Computed values

ilmenite-type CoTiO$_{3}$ by r²SCAN+U -> modulus of rigidity (G) 77 GPa, Young's modulus 204 GPa
AgVI$_{3}$ in R-3 by r2SCAN -> modulus of rigidity (G) 8 GPa, Young's modulus 20 GPa
rock-salt SrPo by r2SCAN -> modulus of rigidity (G) 20 GPa, Young's modulus 49 GPa
K2NaAlO3 in C2/m by r2SCAN -> modulus of rigidity (G) 26 GPa, Young's modulus 67 GPa
Ta5Ge3 in I4/mcm by r2SCAN -> modulus of rigidity (G) 108 GPa, Young's modulus 276 GPa
Ti4Ta2Ge5 in Ibam by r2SCAN -> modulus of rigidity (G) 94 GPa, Young's modulus 235 GPa
Na$_{6}$CeO$_{5}$ in I4mm by r2SCAN -> modulus of rigidity (G) 34 GPa, Young's modulus 86 GPa
TaCo$_{4}$Be$_{3}$ in P4/mmm by r2SCAN -> modulus of rigidity (G) 123 GPa, Young's modulus 311 GPa